DFT results

When Li(Pd) in LaRhPdGa2 (I-4m2) (site fraction 1/5) is calculated with DFT (r2SCAN), the density of states within about 0.4 eV of the Fermi energy is 0.629 states/eV per atom.
We ran GAM on Hf6Te7Se5 (Pm) and found that its density of states within about 0.4 eV of the Fermi energy is 0.202 states/eV per atom.
We ran DFT (r2SCAN) on neutral As(i) in Ta3As (P1) (calculated in a cell of 32 atoms) and found that its density of states within about 0.4 eV of the Fermi energy is 0.514 states/eV per atom.
We ran DFT (r2SCAN) on neutral V(As) in Cu3AsTe4 (I-42m) (calculated in a cell of 32 atoms) and found that its density of states within about 0.4 eV of the Fermi energy is 0.531 states/eV per atom.